damiaoite (PtIn2) was studied in HSE (remark: not checked against measurements), where its total Fermi surface area, summed over both spins equals 32.5 Å⁻², its average Fermi velocity equals 13.8 ×10⁵ m/s and its electronic density of states at the Fermi energy, N(E_F) equals 0.332 states/(eV atom). tetragonal Mo2N was studied in RPBE (remark: not checked against measurements; the lattice has imaginary phonons at 295 K in one or more functionals), where its total Fermi surface area, summed over both spins equals 38.3 Å⁻², its average Fermi velocity equals 4.24 ×10⁵ m/s and its electronic density of states at the Fermi energy, N(E_F) equals 0.788 states/(eV atom). L12 Cu3Au in Pm-3m was studied in RPBE (remark: not checked against measurements), where its total Fermi surface area, summed over both spins equals 32.8 Å⁻², its average Fermi velocity equals 10.2 ×10⁵ m/s and its electronic density of states at the Fermi energy, N(E_F) equals 0.296 states/(eV atom). Within r2SCAN+SOC, tetragonal WSi2 (remark: not checked against measurements) is found to have a total Fermi surface area, summed over both spins of 5.77 Å⁻², an average Fermi velocity of 7.62 ×10⁵ m/s and an electronic density of states at the Fermi energy, N(E_F) of 0.0638 states/(eV atom). Within GGA-PBEsol, LaPd2Si2 in I4/mmm (remark: not checked against measurements) is found to have a total Fermi surface area, summed over both spins of 25.8 Å⁻², an average Fermi velocity of 6.22 ×10⁵ m/s and an electronic density of states at the Fermi energy, N(E_F) of 0.505 states/(eV atom). NbRh3 in Pm-3m was studied in LAK (remark: not checked against measurements), where its total Fermi surface area, summed over both spins equals 32.1 Å⁻², its average Fermi velocity equals 6.46 ×10⁵ m/s and its electronic density of states at the Fermi energy, N(E_F) equals 0.491 states/(eV atom). delta-Ni5Ga3 (a < b setting) was studied in GGA-PBEsol (remark: not checked against measurements), where its total Fermi surface area, summed over both spins equals 23.8 Å⁻², its average Fermi velocity equals 4.28 ×10⁵ m/s and its electronic density of states at the Fermi energy, N(E_F) equals 0.491 states/(eV atom). Ta3B2 in P4/mbm was studied in LAK (remark: not checked against measurements), where its total Fermi surface area, summed over both spins equals 19.8 Å⁻², its average Fermi velocity equals 7.12 ×10⁵ m/s and its electronic density of states at the Fermi energy, N(E_F) equals 0.237 states/(eV atom). Within LAK, Cu3Sn in P63/mmc (remark: not checked against measurements) is found to have a total Fermi surface area, summed over both spins of 31.1 Å⁻², an average Fermi velocity of 10.9 ×10⁵ m/s and an electronic density of states at the Fermi energy, N(E_F) of 0.251 states/(eV atom). Within r²SCAN, B2 IrAl in Pm-3m (remark: not checked against measurements) is found to have a total Fermi surface area, summed over both spins of 12.7 Å⁻², an average Fermi velocity of 9.31 ×10⁵ m/s and an electronic density of states at the Fermi energy, N(E_F) of 0.181 states/(eV atom). Within LAK, YAu2 in I4/mmm (remark: not checked against measurements) is found to have a total Fermi surface area, summed over both spins of 19.6 Å⁻², an average Fermi velocity of 7.77 ×10⁵ m/s and an electronic density of states at the Fermi energy, N(E_F) of 0.350 states/(eV atom). Within r2SCAN+SOC, LiNi2Sn in Fm-3m (remark: not checked against measurements; the lattice has imaginary phonons at 295 K in one or more functionals) is found to have a total Fermi surface area, summed over both spins of 41.5 Å⁻², an average Fermi velocity of 6.21 ×10⁵ m/s and an electronic density of states at the Fermi energy, N(E_F) of 0.577 states/(eV atom). Within TASK, Ta2AlC MAX phase in P63/mmc (remark: not checked against measurements) is found to have a total Fermi surface area, summed over both spins of 21.8 Å⁻², an average Fermi velocity of 7.66 ×10⁵ m/s and an electronic density of states at the Fermi energy, N(E_F) of 0.288 states/(eV atom). Within LAK, C49 HfSi2 (remark: not checked against measurements) is found to have a total Fermi surface area, summed over both spins of 14.1 Å⁻², an average Fermi velocity of 7.31 ×10⁵ m/s and an electronic density of states at the Fermi energy, N(E_F) of 0.213 states/(eV atom). Within TASK, Li2Pt in P6/mmm (remark: not checked against measurements; the lattice has imaginary phonons at 295 K in one or more functionals) is found to have a total Fermi surface area, summed over both spins of 22.6 Å⁻², an average Fermi velocity of 10.8 ×10⁵ m/s and an electronic density of states at the Fermi energy, N(E_F) of 0.191 states/(eV atom). Within r²SCAN, BaAg5 in P6/mmm (remark: not checked against measurements) is found to have a total Fermi surface area, summed over both spins of 21.0 Å⁻², an average Fermi velocity of 7.89 ×10⁵ m/s and an electronic density of states at the Fermi energy, N(E_F) of 0.602 states/(eV atom). Within HSE, MgAl2 in I41/amd (remark: not checked against measurements) is found to have a total Fermi surface area, summed over both spins of 40.3 Å⁻², an average Fermi velocity of 13.4 ×10⁵ m/s and an electronic density of states at the Fermi energy, N(E_F) of 0.355 states/(eV atom). Within TASK, Nb2SnC MAX phase (remark: not checked against measurements) is found to have a total Fermi surface area, summed over both spins of 26.5 Å⁻², an average Fermi velocity of 7.61 ×10⁵ m/s and an electronic density of states at the Fermi energy, N(E_F) of 0.379 states/(eV atom). L12 ScPd3 was studied in r²SCAN (remark: not checked against measurements), where its total Fermi surface area, summed over both spins equals 25.6 Å⁻², its average Fermi velocity equals 5.86 ×10⁵ m/s and its electronic density of states at the Fermi energy, N(E_F) equals 0.617 states/(eV atom). Within GGA-PBEsol, LaPt in Cmcm (remark: not checked against measurements) is found to have a total Fermi surface area, summed over both spins of 27.8 Å⁻², an average Fermi velocity of 6.45 ×10⁵ m/s and an electronic density of states at the Fermi energy, N(E_F) of 0.693 states/(eV atom). Within r2SCAN+SOC, D022 Al3V in I4/mmm (D0₂₂ phase) (remark: not checked against measurements) is found to have a total Fermi surface area, summed over both spins of 3.28 Å⁻², an average Fermi velocity of 2.55 ×10⁵ m/s and an electronic density of states at the Fermi energy, N(E_F) of 0.196 states/(eV atom). Li5Ni3N3 in P-62m was studied in TASK (remark: not checked against measurements), where its total Fermi surface area, summed over both spins equals 26.6 Å⁻², its average Fermi velocity equals 6.61 ×10⁵ m/s and its electronic density of states at the Fermi energy, N(E_F) equals 0.280 states/(eV atom). Ga in Cmcm was studied in TASK (remark: not checked against measurements; the lattice has imaginary phonons at 295 K in one or more functionals), where its total Fermi surface area, summed over both spins equals 41.6 Å⁻², its average Fermi velocity equals 17.8 ×10⁵ m/s and its electronic density of states at the Fermi energy, N(E_F) equals 0.284 states/(eV atom). Li2AgIn in F-43m was studied in HSE (remark: not checked against measurements), where its total Fermi surface area, summed over both spins equals 31.4 Å⁻², its average Fermi velocity equals 12.4 ×10⁵ m/s and its electronic density of states at the Fermi energy, N(E_F) equals 0.285 states/(eV atom).